First-principles data

rock-salt LaSb in Fm-3m by r2SCAN+rVV10 -> B_0 57 GPa [measured: bulk modulus 71.5 GPa]
Mg2Cu9In intermetallic in R-3m by DFT (r2SCAN) -> B_0 114 GPa